At the level of a collision-limit estimate on ωB97M(2)//PBE0-D3(BJ), the gas-phase reaction MoCl3(NMe2)2 → MoCl3(NMe2) + NMe2 (remark: not checked against measurements) shows an upper-bound log10 k(p→∞) at 300 °C, with k in s⁻¹ of 0.1 and an upper-bound log10 k(p→∞) at 400 °C, with k in s⁻¹ of 2.9.
At the level of a collision-limit estimate on CCSD(T)//PBE0-D3(BJ), the gas-phase reaction AlMeCl2(OMe2) → AlMeCl2 + Me2O (remark: not checked against measurements) shows an upper-bound log10 k(p→∞) at 200 °C, with k in s⁻¹ of 5.5, an upper-bound log10 k(p→∞) at 300 °C, with k in s⁻¹ of 7.7 and an upper-bound log10 k(p→∞) at 400 °C, with k in s⁻¹ of 9.2.
At the level of a collision-limit estimate on ωB97M-V//PBE0-D3(BJ), the gas-phase reaction [ZnMe(SH)]2 → 2 ZnMe(SH) (remark: not checked against measurements) shows an upper-bound log10 k(p→∞) at 200 °C, with k in s⁻¹ of 10.8 and an upper-bound log10 k(p→∞) at 300 °C, with k in s⁻¹ of 12.2.
According to a collision-limit estimate on r2SCAN-D4//PBE0-D3(BJ), the gas-phase reaction Ti(NH2)(OMe)3 → Ti(OMe)3 + NH2 (remark: not checked against measurements) has an upper-bound log10 k(p→∞) at 200 °C, with k in s⁻¹ of -19.0, an upper-bound log10 k(p→∞) at 300 °C, with k in s⁻¹ of -12.4 and an upper-bound log10 k(p→∞) at 400 °C, with k in s⁻¹ of -7.8.
At the level of a collision-limit estimate on CCSD(T)//PBE0-D3(BJ), the gas-phase reaction Ba(OMe)2 → Ba(OMe) + OMe (remark: not checked against measurements) shows an upper-bound log10 k(p→∞) at 200 °C, with k in s⁻¹ of -25.4, an upper-bound log10 k(p→∞) at 300 °C, with k in s⁻¹ of -18.0 and an upper-bound log10 k(p→∞) at 400 °C, with k in s⁻¹ of -12.8.
According to a collision-limit estimate on r2SCAN-D4//PBE0-D3(BJ), the gas-phase reaction Ti(OMe)3(OSiMe3) → Ti(OMe)3 + OSiMe3 (remark: not checked against measurements) has an upper-bound log10 k(p→∞) at 200 °C, with k in s⁻¹ of -32.2, an upper-bound log10 k(p→∞) at 300 °C, with k in s⁻¹ of -23.0 and an upper-bound log10 k(p→∞) at 400 °C, with k in s⁻¹ of -16.6.
According to a collision-limit estimate on PBE0-D3(BJ), the gas-phase reaction HfCl3(OPh) → HfCl3 + OPh (remark: not checked against measurements) has an upper-bound log10 k(p→∞) at 200 °C, with k in s⁻¹ of -28.1, an upper-bound log10 k(p→∞) at 300 °C, with k in s⁻¹ of -19.9 and an upper-bound log10 k(p→∞) at 400 °C, with k in s⁻¹ of -14.1.
According to a collision-limit estimate on PBE0-D3(BJ), the gas-phase reaction Ta(SiH3)F4 → Ta(SiH3)F3 + F (remark: not checked against measurements) has an upper-bound log10 k(p→∞) at 200 °C, with k in s⁻¹ of -44.6, an upper-bound log10 k(p→∞) at 300 °C, with k in s⁻¹ of -33.7 and an upper-bound log10 k(p→∞) at 400 °C, with k in s⁻¹ of -26.1.